Calculations on BaSr4 (R-3m) with OFR2 yield a density of electronic states g(E) within roughly 0.2 eV on either side of the Fermi level of 1.412 states/eV per atom.
Calculations on TaNb5 (C2/m) with WC yield a density of electronic states g(E) within roughly 0.2 eV on either side of the Fermi level of 1.473 states/eV per atom.
Calculations on TaNb2HfC4 (P3m1) with WC yield a density of electronic states g(E) within roughly 0.2 eV on either side of the Fermi level of 0.497 states/eV per atom.
With optB88-vdW, we obtain for CoSn2 (Fm-3m) (-1% biaxial strain in the (001) plane) a density of electronic states g(E) within roughly 0.2 eV on either side of the Fermi level of 0.649 states/eV per atom, a mean magnitude of the group velocity on the Fermi surface of 5.011 10⁵ m/s, a strain energy E_s of 1.745 meV atom⁻¹ and an average in-plane normal stress (+ tensile, − compressive) of -1.528 GPa.
Calculations on A15 V3Sn ((001) in-plane biaxial strain of +1%) with DFT-LDA yield a density of electronic states g(E) within roughly 0.2 eV on either side of the Fermi level of 1.433 states/eV per atom, a strain energy E_s of -1.189 meV atom⁻¹ and an average in-plane normal stress (+ tensile, − compressive) of 0.847 GPa.
With r2SCAN meta-GGA, we obtain for ScZrF6 (Fm-3m) a density of electronic states g(E) within roughly 0.2 eV on either side of the Fermi level of 0.616 states/eV per atom.
With HSE06 hybrid DFT, we obtain for Mo2Ru (P4/mmm) a density of electronic states g(E) within roughly 0.2 eV on either side of the Fermi level of 0.923 states/eV per atom.
Calculations on W2CoRh (Pmm2) with r²SCAN+rVV10 yield a density of electronic states g(E) within roughly 0.2 eV on either side of the Fermi level of 0.762 states/eV per atom and a mean magnitude of the group velocity on the Fermi surface of 4.600 10⁵ m/s.